{"formula": "amorphous SiO2 film surface with an areal OH density of 4.1/nm²", "case": "reaction OH* + BuSH → SBu* + H2O (BuSH = butanethiol), supercell area 1.45 nm², p_gas = 10 Pa", "xc": "transition-state theory on rev-vdW-DF2//r²SCAN+rVV10", "remark": "this method missed its lab check on sticking probabilities; one patch of a glass that a learned potential made; the slab has a lower form", "activation energy for reaction out of the adsorbed state from the Arrhenius equation at 250 °C [eV]": 1.50, "log10 of the first-order rate constant for reaction of the adsorbed species, in s⁻¹, at 250 °C": -2.5, "base-10 logarithm of the reverse rate coefficient in s⁻¹ at 250 °C": 9.8, "base-10 logarithm of the reactive sticking coefficient, 250 °C": -12.5}
{"formula": "clean W(110)", "case": "reaction SiMe2(NMe2)2 → SiMe2(NMe2)* + NMe2* (SiMe2(NMe2)2 = bis(dimethylamino)dimethylsilane), supercell area 1.13 nm², p_gas = 10 Pa", "xc": "transition-state theory on optB88-vdW//r²SCAN+rVV10", "remark": "r2SCAN+rVV10 missed its lab check on sticking probabilities; crowded by its periodic images", "activation energy for reaction out of the adsorbed state from the Arrhenius equation at 250 °C [eV]": 0.27, "log10 of the first-order rate constant for reaction of the adsorbed species, in s⁻¹, at 250 °C": 9.6, "base-10 logarithm of the reverse rate coefficient in s⁻¹ at 250 °C": -2.8, "base-10 logarithm of the reactive sticking coefficient, 250 °C": 0.0}
{"formula": "amorphous Al2O3 film surface with an areal OH density of 7.2/nm²", "case": "reaction C5H7O2* + H2 → Hacac + H* at a full inhibitor layer of acetylacetone (enol) (bound by Hacac + OH* → C5H7O2* + H2O; 3.6 per nm²), supercell area 1.11 nm², p_gas = 10 Pa", "xc": "transition-state theory on rev-vdW-DF2//r²SCAN+rVV10", "remark": "r2SCAN+rVV10 missed its lab check on layers' densities and losses; one patch of a glass that a learned potential made; the slab has a lower form", "activation energy for reaction out of the adsorbed state from the Arrhenius equation at 250 °C [eV]": 1.81, "log10 of the first-order rate constant for reaction of the adsorbed species, in s⁻¹, at 250 °C": -6.2, "base-10 logarithm of the reverse rate coefficient in s⁻¹ at 250 °C": 12.4, "base-10 logarithm of the reactive sticking coefficient, 250 °C": -19.4}
{"formula": "amorphous Si3N4 with 4.3 NH2 and 4.3 NH per nm², carrying the product of RuO4 → RuO4* (with new covalent bonds)", "case": "reaction RuO2(μ-O)2* + H2 → (RuO2(μ-O)2·H2)* (with its H-H bond parted), supercell area 1.16 nm², p_gas = 10 Pa", "xc": "transition-state theory on optB88-vdW//r²SCAN+rVV10", "remark": "not checked against measurements; a spin crossing wasn't calculated; its edge-sharing tetrahedra may be unusually reactive; one patch of a glass that a learned potential made; the precursor's own reaction is doubtful; the slab has a lower form", "activation energy for reaction out of the adsorbed state from the Arrhenius equation at 250 °C [eV]": 0.58, "log10 of the first-order rate constant for reaction of the adsorbed species, in s⁻¹, at 250 °C": 4.7, "base-10 logarithm of the reverse rate coefficient in s⁻¹ at 250 °C": -8.4, "base-10 logarithm of the reactive sticking coefficient, 250 °C": -8.0}
{"formula": "clean Ru(0001)", "case": "reaction HfCl4 → HfCl3* + Cl* at a full inhibitor layer of 3-hexyne (bound by hexyne → C6H9* + ½ H2; 3.2 per nm²), supercell area 1.57 nm², p_gas = 10 Pa", "xc": "transition-state theory on r²SCAN+rVV10", "remark": "not checked against measurements; an unconfirmed saddle; with estimated vibrations", "activation energy for reaction out of the adsorbed state from the Arrhenius equation at 250 °C [eV]": 0.96, "base-10 logarithm of the Arrhenius A factor for reaction from the adsorbed precursor state in s⁻¹ at 250 °C": 12.0, "log10 of the first-order rate constant for reaction of the adsorbed species, in s⁻¹, at 250 °C": 2.8, "base-10 logarithm of the reverse rate coefficient in s⁻¹ at 250 °C": 9.7, "log10 of the site-normalized forward reaction rate in s⁻¹ at 250 °C, treating the reaction as irreversible": -6.0}
{"formula": "amorphous HfO2 film surface with an areal OH density of 6.7/nm²", "case": "reaction Hf(NEtMe)4 → HfC12H32N4(H)* (in which the surface's O-H bond parts, with what it took from the surface in brackets; Hf(NEtMe)4 = tetrakis(ethylmethylamido)hafnium) at a full inhibitor layer of (dimethylamino)trimethylsilane (bound by SiMe3(NMe2) + H* → SiC3H9* + C2H7N; 2.5 per nm²), supercell area 1.19 nm², p_gas = 10 Pa", "xc": "transition-state theory on HSE06-D3(BJ)//r²SCAN+rVV10", "remark": "not checked against measurements; an unconfirmed saddle; one patch of a glass that a learned potential made; with estimated vibrations", "activation energy for reaction out of the adsorbed state from the Arrhenius equation at 250 °C [eV]": 0.68, "log10 of the first-order rate constant for reaction of the adsorbed species, in s⁻¹, at 250 °C": 6.0, "log10 of the site-normalized forward reaction rate in s⁻¹ at 250 °C, treating the reaction as irreversible": -1.3}